DFT results

## AlZn₃Ba₂ (space group Fmmm)
DFT-r2SCAN results
real part ε1 of the complex permittivity for 633 nm light: -8.8
imaginary part of the dielectric function at 633 nm: 7.7

## Ni₃La₃Ge (space group C2/m)
DFT-r2SCAN results
real part ε1 of the complex permittivity for 633 nm light: -3.8
imaginary part of the dielectric function at 633 nm: 20

## In₃Cu₂Sc₃ (space group P-62m)
DFT-r2SCAN results
real part ε1 of the complex permittivity for 633 nm light: -2.6
imaginary part of the dielectric function at 633 nm: 20

## InCuTi (space group P6₃/mmc)
DFT-r2SCAN results
real part ε1 of the complex permittivity for 633 nm light: 1.5
imaginary part of the dielectric function at 633 nm: 18

## RhBa (space group Cmcm)
DFT-r2SCAN results
real part ε1 of the complex permittivity for 633 nm light: 6.7
imaginary part of the dielectric function at 633 nm: 18

## AlAg₂Sc (space group Fm-3m)
DFT-r2SCAN results
real part ε1 of the complex permittivity for 633 nm light: -5.9
imaginary part of the dielectric function at 633 nm: 15

## PdTi2S4 (space group C2/m)
DFT-r2SCAN results
real part ε1 of the complex permittivity for 633 nm light: 3.6
imaginary part of the dielectric function at 633 nm: 13

## Zn₅Rh₂La₄ (space group P2/m)
DFT-r2SCAN results
real part ε1 of the complex permittivity for 633 nm light: -7.1
imaginary part of the dielectric function at 633 nm: 16

## BiPt₄La (space group F-43m)
DFT-r2SCAN results
real part ε1 of the complex permittivity for 633 nm light: 8.2
imaginary part of the dielectric function at 633 nm: 21

## ZnAuTi (space group P-6m2)
DFT-r2SCAN results
real part ε1 of the complex permittivity for 633 nm light: -2.5
imaginary part of the dielectric function at 633 nm: 22

## ScMgCo (space group Cmcm)
DFT-r2SCAN results
real part ε1 of the complex permittivity for 633 nm light: -5.7
imaginary part of the dielectric function at 633 nm: 21

## OsNdSi₃ (space group I4mm)
DFT-r2SCAN results
real part ε1 of the complex permittivity for 633 nm light: 4.5
imaginary part of the dielectric function at 633 nm: 24

## ZnMg₁₄Si (space group P-6m2)
DFT-r2SCAN results
real part ε1 of the complex permittivity for 633 nm light: -34
imaginary part of the dielectric function at 633 nm: 17

## Y3Pt2ZnIn3 (space group P-62m)
DFT-r2SCAN results
real part ε1 of the complex permittivity for 633 nm light: -6.2
imaginary part of the dielectric function at 633 nm: 21

## Zr₄Hf₂Sc (space group R-3m)
DFT-r2SCAN results
real part ε1 of the complex permittivity for 633 nm light: -1.5
imaginary part of the dielectric function at 633 nm: 27

## TaTi₃C₄ (space group Cmmm)
DFT-r2SCAN results
real part ε1 of the complex permittivity for 633 nm light: 12
imaginary part of the dielectric function at 633 nm: 12